[r2SCAN+rVV10] 0.5 ML O(3-fold hollow)/Mo(110)-(2×1), O atom (in C9H21O3Ti; bonded to C and Ti; one of 2 alike) of reacted Ti(OiPr)4 (split into C9H21O3Ti (on Mo and O) and C3H7O (on Mo)), coverage 0.55 × 10¹⁴ cm⁻² (remark: other products may be lower): r(O-C) = 1.43 Å, r(O-Ti) = 1.80 Å, height z (z = 0 at the top heavy atom of the adsorbate-free surface) = 2.7 Å
[r2SCAN+rVV10] α-cristobalite SiO2(101) with 4.9 single silanols per nm², O atom (in C3H9O2Si; bonded to C and Si; accepting an H bond from O; one of 2 alike) of the adsorbed product of the step O-H* + SiMe(OMe)3 → O-SiMe(OMe)2* + MeOH, coverage 0.61 per nm² (remark: the product may have lower forms): r(O-C) = 1.43 Å, r(O-Si) = 1.64 Å, length of the hydrogen bond accepted from oxygen, measured between H and the acceptor = 1.85 Å, height z (z = 0 at the top heavy atom of the adsorbate-free surface) = 1.4 Å
[r2SCAN+rVV10] bare GaN(10-10), O atom (bonded to C, and to Ga of the surface) of intact adsorbed W(CO)6, coverage 1.01 per nm² (remark: at best metastable, as a reacted form is lower): r(O-C) = 1.27 Å, d(O–Ga_surf) = 2.05 Å, height z (z = 0 at the top heavy atom of the adsorbate-free surface) = 1.4 Å
[r2SCAN+rVV10] β-Si3N4(10-10) with 4.5 NH2 and 4.5 NH per nm², O atom (in CHO2; bonded to C, and to Si of the surface) of the adsorbed product of the step NH2* + HCOOH → O2CH* + NH3, coverage 0.76 per nm² (remark: the product may have lower forms): r(O-C) = 1.32 Å, d(O–Si_surf) = 1.69 Å, height z (z = 0 at the top heavy atom of the adsorbate-free surface) = -0.1 Å